DFT results

YLa4ON4 (space group #166) was studied in r²SCAN+rVV10, where its bulk modulus equals 140 GPa. Within r²SCAN+rVV10, Al6TlZr6C9Sb2 (space group #164) is found to have an energy of formation of -0.58 eV/atom. Within HSEsol, K24Bi7AuCl48 (space group P-1) is found to have an energy of formation of -1.68 eV/atom. Within DFT (r2SCAN), Ir6Tb2Ba (space group #164) is found to have an energy of formation of -0.65 eV/atom. Within r²SCAN+D4, CuAgSb2S4 (space group #26) is found to have a volume of 21.8 Å³/atom. Within DFT (r2SCAN), GaZn3Ir2Li2 (space group #224) is found to have an energy of formation of -0.43 eV/atom. Within DFT (r2SCAN), U3Zr2C5 (space group C2/m) (no spin) is found to have a volume of 14.3 Å³/atom. Within hybrid DFT (HSE06), Si35C37 (space group Pm) is found to have a volume of 10.2 Å³/atom. Within r²SCAN+rVV10, BN (space group R3m) is found to have an electrons' least distance to the next band, among the states near their edge of 1.41 eV, an electron mass in the lightest direction of 0.43 mₑ, an electron mass in the heaviest direction of 0.67 mₑ, a distance from the electrons' edge to the other spin's of 0.00 eV, an electrons' distance to the next band at their edge of 1.59 eV and a holes' least distance to the next band, among the states near their edge of 0.00 eV. Within r²SCAN+rVV10, PbS2 (space group #164) is found to have a net moment of 0.00 μB/atom. CrB-type RhTh was studied in DFT (r2SCAN), where its spin polarisation of the current, negative for the minority spin equals 0.00 %, its lowest plasma frequency of any direction equals 4.49 eV, its highest plasma frequency of any direction equals 6.16 eV, its resistivity times mean free path equals 11.6 10⁻¹⁶ Ω m², its resistivity times mean free path, along the best axis equals 9.1 10⁻¹⁶ Ω m² and its resistivity times mean free path, along the worst axis equals 16.7 10⁻¹⁶ Ω m². BiNi11Zr36N12 (space group #25) was studied in r²SCAN, quasi-harmonic to first order, where its mean linear thermal expansion at 300 K by r2SCAN equals 7.3 10⁻⁶/K, its mean linear thermal expansion from 300 to 1000 K by r2SCAN equals 8.0 10⁻⁶/K, its mean Grüneisen parameter at 300 K by r2SCAN equals 1.52 and its thermal pressure coefficient at 300 K by r2SCAN equals 3.47 MPa/K. Ru2Ba5O9I2(10-13) surface (space group #186) was studied in r²SCAN+rVV10 (remark: may be polar), where its surface energy equals 0.83 J/m2. Within DFT (r2SCAN), Sc6PtCl10 (space group #2) is found to have an energy of formation of -2.12 eV/atom. Within r²SCAN+rVV10, SnGeF4 (space group P212121) is found to have a net moment of 0.00 μB/atom. GaPtPd (space group #62) was studied in DFT (r2SCAN), where its bulk modulus equals 178 GPa.